r2SCAN+rVV10 predicts that P2₁/c Ba₂TiO₄(10-1) covered by Fd-3m YRh₂(110) has a shortest interatomic distance across the interface of 2.16 angstrom and an interface dipole of 2.00 eV.
r2SCAN+rVV10 gives Fd-3m LaRh₂(111) covered by C2/m NbAs₂(001) a work of separation (WoS) of 3.43 J m-2, a shortest interatomic distance across the interface of 2.39 angstrom and a contact potential difference Φ(NbAs₂) − Φ(LaRh₂) of 2.89 eV.
r2SCAN+rVV10 gives Fm-3m Ag(111) covered by P6/mmm LaGa₂(0001) a work of separation (WoS) of 2.06 J m-2, a shortest interatomic distance across the interface of 2.58 angstrom and a contact potential difference Φ(LaGa₂) − Φ(Ag) of -0.182 eV.
r2SCAN+rVV10 predicts that P6/mmm LaCu₂(0001) covered by Pm-3m TmAu(111) has a work of separation (WoS) of 2.47 J m-2, a shortest interatomic distance across the interface of 2.65 angstrom and a contact potential difference Φ(TmAu) − Φ(LaCu₂) of -1.63 eV.
r2SCAN+rVV10 with HSE06 band edges gives an Im-3m Na(110)/Fm-3m Li₂O(111) stack (remark: this method failed a lab check: a barrier's change between two metals on one substrate) a Schottky barrier to the conduction band of 3.71 eV and a Schottky barrier to the valence band of 2.96 eV.
r2SCAN+rVV10 predicts that P6₃/mmc Hf(0001) covered by Im-3m Nb(110) has a work of separation (WoS) of 4.16 J m-2, a shortest interatomic distance across the interface of 2.75 angstrom and a contact potential difference Φ(Nb) − Φ(Hf) of 0.125 eV.
r2SCAN+rVV10 gives Pm-3n Nb₃Pt(111) covered by Pnma Pt₃Ge₂(001) a work of separation (WoS) of 4.29 J m-2, a shortest interatomic distance across the interface of 2.43 angstrom and a contact potential difference Φ(Pt₃Ge₂) − Φ(Nb₃Pt) of 1.01 eV.
r2SCAN+rVV10 gives P4₂/nmc ZrO₂(101) covered by Pnma Ni₃B(001) (remark: this method failed a lab check: work of separation) a work of separation (WoS) of 1.62 J m-2.
r2SCAN+rVV10 with HSE06 band edges gives the F-43m BeS(110)/Fm-3m KBr(110) heterojunction, coincidence cell 3 a band offset VBM(BeS) − VBM(KBr) of 1.27 eV and a band offset CBM(BeS) − CBM(KBr) of -0.168 eV.
r2SCAN+rVV10 with HSE06 band edges gives the monazite-type LaPO₄(010)–In(101) interface a Schottky barrier to the conduction band of 3.10 eV.
r2SCAN+rVV10 predicts that a WS₂/BiITe van der Waals heterostructure has an E_b of 14.1 meV/Å², an interlayer separation of 3.55 angstrom and an interface dipole of 0.0272 eV.
r2SCAN+rVV10 predicts that Im-3m Nb(110) covered by Pm-3m SrMg(110), coincidence cell 2 has a work of separation (WoS) of 2.02 J m-2, a shortest interatomic distance across the interface of 3.03 angstrom and a contact potential difference Φ(SrMg) − Φ(Nb) of -1.73 eV.